Computed values

## Sc5PtSb3 (P6_3/mcm)
GGA-PBE results
density of states N(E) averaged over approximately EF ± 0.4 eV: 0.927 states/eV per atom